formula & symmetry & system & method & enthalpy of solution of H substituting for C [eV] & ΔH_sol(H on C site) at saturation [eV] & misfit volume of substitutional hydrogen on the carbon sublattice [Å3] \\
\hline
Ti₂GaC MAX phase & P6₃/mmc & single hydrogen impurity atom & r²SCAN & 0.77 & 1.53 & -2.1 \\